Simulation summary

RPBE//r2SCAN+rVV10 run on bare anatase TiO2(001), etch step *TiF2 + HF(g) → *TiF2-F + H (on 1 F) (HF splitting its H-F bond; once the site has reacted with 2 HF), 1.28 nm² cell (remark: not checked against measurements; an adsorbed atom ends beneath the surface; other bonds change too; the surface is metastable, as it has a lower form) finished: E(lowest product found) − E(separated reactants) for the same dissociation (product bonding may differ from the equation) = -0.12 eV
r2SCAN+rVV10 run on fluorinated wurtzite ZnO(10-10), with 11.9 F per nm², etch step HF(g) → F (on 3 Zn) + H (on 1 O), with the surface's O-Zn parted (HF splitting its H-F bond, starting over Zn and O), 1.34 nm² cell (remark: not checked against measurements; other bonds change too; the surface is metastable, as it has a lower form) finished: E_product,min − E_reactants for the same dissociation, product bonding not necessarily as written = -1.30 eV
rev-vdW-DF2//r2SCAN+rVV10 run on bare (001) surface of monoclinic ZrO2, etch step HCl(g) → Cl (on 2 Zr) + H (on 1 O), with the surface's O-Zr formed (HCl splitting its H-Cl bond, starting over Zr and O), computational cell spanning 1.07 nm² in the surface plane (remark: not checked against measurements; other bonds change too; the surface is metastable, as it has a lower form) finished: E_product,min − E_reactants for the same dissociation, product bonding not necessarily as written = -2.41 eV
RPBE//r2SCAN+rVV10 run on zb-ZnS(110), bare, etch step *ZnCl + HCl(g) → *ZnCl-Cl + H (on 1 S) (HCl splitting its H-Cl bond; once the site has reacted with 1 HCl), simulation cell with a 1.22 nm² cross-section parallel to the surface (remark: not checked against measurements; other bonds change too) finished: E(lowest product found) − E(separated reactants) for the same dissociation (product bonding may differ from the equation) = -0.18 eV